First-principles data

SnMgCu2Te4 (I-42m) / r2SCAN+rVV10 / theoretical smallest direct band-gap energy Eg,dir 0.40 eV / theoretical band gap with SOC 0.24 eV
SnIn4MgSe8 (R3m) / r2SCAN+rVV10 / average volume of magnesium atoms by Bader partitioning 7.2 Å^3 / average volume of indium atoms by Bader partitioning 18.5 Å^3 / average volume of tin atoms by Bader partitioning 21.0 Å^3 / average volume of selenium atoms by Bader partitioning 34.3 Å^3